First-principles data

PBEsol+DMFT gives FeSeO [P21/c] (5 GPa) a max. instantaneous d moment of 1.336 Bohr magnetons.